Computed values

The (110) face of PdCoFe2 in No. 123 (7.6-Å-thick slab) was studied in PET-OMat-S (machine-learned potential), where its surface formation energy equals 1.99 J m⁻².

Within DFT-PBE, the (11-20) face of AlYScN3 in No. 156 (7.9-Å-thick slab) (remark: doubtful: it includes the strain energy of another functional's geometry) is found to have a surface formation energy of 2.01 J m⁻².

Within r²SCAN+D3(BJ), the (111) face of L12 LiAu3 (9.2-Å-thick slab) (remark: doubtful: it includes the strain energy of another functional's geometry) is found to have a surface formation energy of 1.21 J m⁻².

Within DFT (LDA), the (110) face of Al2NiRu in No. 123 (10.5-Å-thick slab) (remark: doubtful: it includes the strain energy of another functional's geometry) is found to have a surface formation energy of 2.32 J m⁻².

Within DFT-PBEsol, the (111) face of Ag3Ni in No. 221 (6.8-Å-thick slab) is found to have a surface formation energy of 1.18 J m⁻².

The (11-20) surface of PtSb2 in P-3m1 (7.9 Å film) was studied in DFT-PBE (remark: doubtful: it includes the strain energy of another functional's geometry), where its surface formation energy equals 0.83 J m⁻².

The (100) face of CoTiSi in No. 62 (12.2-Å-thick slab) was studied in DFT-PBE, where its surface formation energy equals 2.65 J m⁻².

Within rev-vdW-DF2, the (001) face of SnPd in No. 62 (12.6-Å-thick slab) is found to have a surface formation energy of 1.09 J m⁻².

Within PET-OMAD-S+D3(BJ) (machine-learned potential), the (100) surface of GaAlSb2 in P-4m2 (10.9 Å film) is found to have a surface formation energy of 0.83 J m⁻².

Within optB88-vdW, the (10-10) face of TaZrLi in No. 194 (12.4-Å-thick slab) (remark: doubtful: it includes the strain energy of another functional's geometry) is found to have a surface formation energy of 1.52 J m⁻².

The (001) face of FeB-type TiSi in No. 62 (10.0-Å-thick slab) was studied in WC (remark: doubtful: it includes the strain energy of another functional's geometry), where its surface formation energy equals 2.64 J m⁻².

The (100) face of orthorhombic OsB2 (8.6-Å-thick slab) was studied in DFT-PBE (remark: doubtful: it includes the strain energy of another functional's geometry), where its surface formation energy equals 2.45 J m⁻².

Within PET-OMAD-S (machine-learned potential), the (010) face of TiHfSi2 in No. 11 (7.4-Å-thick slab) is found to have a surface formation energy of 2.07 J m⁻².

The (10-10) face of Ni2CaSi in No. 194 (6.8-Å-thick slab) was studied in DFT-PBEsol, where its surface formation energy equals 1.86 J m⁻².

The (100) face of Ti2LaKO6 in No. 121 (8.2-Å-thick slab) was studied in r²SCAN+rVV10, where its surface formation energy equals 1.33 J m⁻².

The (100) surface of TaNbN2 in Imm2 (5.9 Å film) was studied in DFT-PBE, where its surface formation energy equals 2.90 J m⁻².

The (010) face of WNb2CN2 in No. 38 (5.9-Å-thick slab) was studied in DFT-PBEsol, where its surface formation energy equals 3.13 J m⁻².

The (001) face of α-ErLiO2 (5.2-Å-thick slab) was studied in rigid-ion Morse (force field), where its surface formation energy equals 0.88 J m⁻².

Within PET-MAD-S 1.6 (machine-learned potential), the (001) surface of HfTiO4 in P2/c (10.2 Å film) is found to have a surface formation energy of 1.31 J m⁻².

The (010) face of Sr3P4 in No. 43 (12.9-Å-thick slab) was studied in DFT-r2SCAN, where its surface formation energy equals 0.60 J m⁻².

Within WC, the (11-20) face of ZnMgSSe in No. 160 (8.1-Å-thick slab) (remark: doubtful: it includes the strain energy of another functional's geometry) is found to have a surface formation energy of 0.47 J m⁻².

Within RPBE, the (11-20) face of Ga2Te3 in No. 166 (4.1-Å-thick slab) (remark: doubtful: it includes the strain energy of another functional's geometry) is found to have a surface formation energy of -0.10 J m⁻².

The (10-10) face of Co2Rh in No. 164 (6.8-Å-thick slab) was studied in DFT-PBE, where its surface formation energy equals 2.24 J m⁻².

Within DFT-r2SCAN, the (11-20) face of CuPt-ordered GaInP2 in No. 160 (8.0-Å-thick slab) is found to have a surface formation energy of 0.72 J m⁻².

Within PET-OMat-S (machine-learned potential), the (10-10) face of Sn2CdNi in No. 164 (11.0-Å-thick slab) is found to have a surface formation energy of 0.63 J m⁻².

Within DFT-r2SCAN, the (001) face of FeSi-type CrSi (9.1-Å-thick slab) (remark: doubtful: it includes the strain energy of another functional's geometry) is found to have a surface formation energy of 2.28 J m⁻².

Within DFT-PBE, the (100) face of NbTiSr2O6 in No. 87 (5.6-Å-thick slab) is found to have a surface formation energy of 1.01 J m⁻².

The (100) face of PtTiSi2 in No. 31 (8.0-Å-thick slab) was studied in DFT-PBEsol, where its surface formation energy equals 1.30 J m⁻².

The (11-20) face of NiLiO6I in No. 149 (9.9-Å-thick slab) was studied in vdW-DF2 (remark: doubtful: it includes the strain energy of another functional's geometry), where its surface formation energy equals 1.25 J m⁻².

The (100) face of Cu2Y in No. 74 (8.5-Å-thick slab) was studied in DFT-PBEsol, where its surface formation energy equals 1.51 J m⁻².

The (110) surface of TaNbTc2 in Fm-3m (6.8 Å film) was studied in SevenNet-0 (machine-learned potential), where its surface formation energy equals 2.26 J m⁻².

Within DFT-r2SCAN, the (11-20) face of Ga2CO in No. 156 (5.0-Å-thick slab) (remark: doubtful: it includes the strain energy of another functional's geometry) is found to have a surface formation energy of 1.35 J m⁻².